Simulation summary

## melt-quenched amorphous InGaZnO4 (quench rate 3 K/ps), In atom (bonded to 5 O; 3.17 Å from the defect) at an O vacancy holding two H (charge 0; as two H on metals; the missing O was bonded to 1 In, 1 Ga and 1 Zn; nearest metals Zn at 2.1 Å, In at 2.1 Å, Zn at 2.7 Å, Ga at 3.0 Å and Ga at 3.1 Å)
r²SCAN results
remark: not checked against measurements; a learned potential made the glass; with the core hole its sign may differ
In 1s BE shift (initial state only) vs. mean In BE of the defect-free film: -0.08 eV
initial-state In 1s core-level binding energy shift relative to the same atom in the defect-free structure: -0.03 eV